OH-terminated amorphous Ta₂O₅ (4.7 OH nm⁻²), tetrakis(dimethylamido)hafnium adsorbed on a full inhibitor layer of butanethiol (bound by BuSH + OH* → C4H9S* + H2O; 3.1 per nm²), less one molecule per cell,, cell footprint 1.27 nm² by transition-state theory on rev-vdW-DF2//r2SCAN+rVV10 (remark: not checked against measurements; one patch of a glass that a learned potential made; the slab has a lower form; with estimated vibrations) -> log10 of the rate constant of molecular desorption in s⁻¹ (150 °C) 11.5
gas-phase ligand-exchange reaction SiHCl₃ + Al(CH₃)₃ → SiHCl₂CH₃ + Al(CH₃)₂Cl by ωB97X-D3(BJ) -> Si-C distance (new bond in the first product) 1.85 Å, Si-C Mayer bond order (new bond in the first product) 1.15, Hirshfeld charge on the Si in the first product 0.36 e, Al-Cl distance (new bond in the second product) 2.11 Å, Al-Cl Mayer bond order (new bond in the second product) 1.14, Hirshfeld charge on the Al in the second product 0.58 e
diamond cubic Si in Fd3̄m, pair made of substitutional In and substitutional N (In_Si–N_Si), lowest-energy configuration for each charge state by HSE06 -> relaxation volume (charge 0) -14.0 Å³, slope of the formation energy with tensile biaxial strain in the (001) plane (charge 0) 108 meV/%, slope of the formation energy with tensile strain under uniaxial stress along [110] (charge 0, minimum over orientations) 39 meV/%, slope of the formation energy with tensile strain under uniaxial stress along [110] (charge 0, maximum over orientations) 62 meV/%
clean TiN (100) facet, reaction [C2H6N]* + Ru(PhEt)(Et-chd) → [C2H6N]Ru(PhEt)* + Et-chd (Ru(PhEt)(Et-chd) = (1-ethyl-1,4-cyclohexadiene)(ethylbenzene)ruthenium) at a full inhibitor layer of bis(dimethylamino)dimethylsilane (bound by SiMe2(NMe2)2 → SiC4H12N* + C2H6N*; 1.1 per nm²), less one molecule per cell,, cell footprint 1.78 nm² by rev-vdW-DF2//r2SCAN+rVV10 (remark: not checked against measurements; from a constrained structure, not a true saddle; its electronic state is in doubt) -> transition-state energy (relative to the separated reactants) 2.69 eV, activation barrier (from the adsorbed state) 3.67 eV
InGaZnO₄ quenched into the amorphous state at 3 K ps⁻¹, O atom (bonded to 2 In and 2 Zn; 3.62 Å from the defect) at an O vacancy holding one H (charge +1; as H on metal; the missing O was bonded to 2 Ga and 1 Zn; nearest metals Ga at 1.8 Å, Ga at 2.0 Å, Zn at 2.7 Å, Zn at 2.9 Å and Zn at 3.2 Å) by LAK on r2SCAN geometries (remark: such values missed their lab check; a learned potential made the glass) -> quadrupole coupling C_Q of ¹⁷O -1.35 MHz
monoclinic Ga₂O₃, As-on-O substitution (As_O), charge 0, spin 1/2, on the O site with 3 Ga at a mean 1.91 Å, about Cs symmetry, nucleus: O with 4 Ga at 1.84 to 2.19 Å, 2.94 Å from the atom with the most spin by DD-PBE0 on HSE06 geometries (remark: this charge is never the stable one) -> isotropic ¹⁷O hyperfine coupling a -21.5 MHz, axial ¹⁷O hyperfine coupling b (A∥ = a + 2b) -4.45 MHz, quadrupole coupling eQVzz/h of ¹⁷O -2.34 MHz, net spin on the atom (in its Voronoi cell) 0.027 electrons
SrPtIn in Pnma, r2SCAN structure, axes b < a < c by LAK -> product ρλ of resistivity and mean free path (constant mean free path, along a) 23.4 ×10⁻¹⁶ Ω m², product ρλ of resistivity and mean free path (constant mean free path, along b) 12.6 ×10⁻¹⁶ Ω m², product ρλ of resistivity and mean free path (constant mean free path, along c) 28.7 ×10⁻¹⁶ Ω m², product ρλ of resistivity and mean free path (constant mean free path, from the conductivity's mean over directions) 19.1 ×10⁻¹⁶ Ω m²
third intermediate in the aqueous cleavage of the Nb-O bond of NbO(OH)2-ONbO(OH)2 (a cluster model of Nb2O5) by H2O2 (keeping its O-O bond), 3 further explicit waters, etchant at 1 mol/L, a path on which the metal first binds the new group; at this point: with the bond whole and a new group other than water on the metal by ωB97M-V/SMD//B3LYP-D4 -> Nb-O Wiberg bond order (bond to the leaving group) 0.13, intrinsic atomic orbital charge on the central Nb 1.79 e, intrinsic atomic orbital charge on the leaving O -0.79 e
4H-SiC (P63mc) doped with 7.6×10²⁰ cm⁻³ Ge (1.56% of the Si sublattice), charge-neutral periodic doping, hexagonal site bonded to 4 carbon atoms, cell fixed to the undoped r2SCAN lattice, dopant site symmetry 3m, no spin-orbit interaction by LAK on r2SCAN geometries (remark: not checked against measurements; another form is close in energy, and other methods may prefer it) -> shift of the valence band edge on doping (aligned at the host's cores) 0.005 eV, spectral weight kept by the valence band edge 99 %, share of the valence band edge on Ge 0.7 %, shift of the conduction band edge on doping (aligned at the host's cores) 0.011 eV, spectral weight kept by the conduction band edge 99 %, share of the conduction band edge on Ge 0.9 %
free-standing 2H-MoSe₂ monolayer with an adsorbed W atom by r2SCAN+rVV10 with spin–orbit coupling (remark: the same atoms are lower as another defect; such values missed their lab check) -> transition level above valence band (0/-1) 1.24 eV, transition level below conduction band (0/-1) 0.22 eV, transition level relative to the vacuum level (0/-1) -4.24 eV
isolated neutral He–Nb atom pair, energies in the center-of-mass system, collision at zero impact parameter, lowest state found by scalar-relativistic PBE0 (remark: not checked against measurements) -> distance of closest approach (at 1 eV) 1.596 Å, distance of closest approach (at 3 eV) 1.396 Å, distance of closest approach (at 10 eV) 1.152 Å, distance of closest approach (at 30 eV) 0.905 Å, distance of closest approach (at 100 eV) 0.640 Å, distance of closest approach (at 300 eV) 0.4422 Å
amorphous fluorinated silicon oxide (SiOF) with 7 at.% fluorine (simulation cell Si₃₆F₈O₆₈), one Cl2 molecule, diffusion bottleneck of a single cell, in an Si11O11 ring, centered 2.14 Å from the closest atom of the guest-free glass, closest contact d(Cl–O) = 2.73 Å by rev-vdW-DF2 on r2SCAN+rVV10 geometries (remark: not checked against measurements; the glass is a bond-switching model) -> barrier to permeation (highest point of the easiest path through the glass, relative to the free gas) 1.49 eV, barrier to diffusion (highest point of the easiest path through the glass, relative to the lowest site) 1.96 eV